DFT results

* Ag$_{3}$NbS$_{4}$ [P$\bar{4}$3m]: PET-MAD-S 1.6+D3(BJ) (machine-learned potential) cell volume per atom 27.2 Å³/atom
* ordered GaP$_{0.5}$Sb$_{0.5}$ [R3m]: SevenNet-0 (machine-learned potential) cell volume per atom 24.9 Å³/atom
* GaVC₂ [No. 186]: DFT (PBE) cell volume per atom 12.5 Å³/atom
* AlInPAs [I2$_{1}$2$_{1}$2$_{1}$]: DFT (PBE) cell volume per atom 24.8 Å³/atom
* L10 PdAu: EAM (force field) cell volume per atom 15.8 Å³/atom
* TiCuAl$_{2}$ [Imm2]: DFT (PBE) cell volume per atom 15.1 Å³/atom
* NbVO$_{5}$ [P2/m]: MACE-MPA-0 (machine-learned potential) (remark: doubtful: it relaxed to a cell whose proportions differ from the given one's by over 8%) cell volume per atom 17.3 Å³/atom
* Sc$_{2}$GaN$_{3}$ [Immm]: PET-OMat-S (machine-learned potential) cell volume per atom 11.0 Å³/atom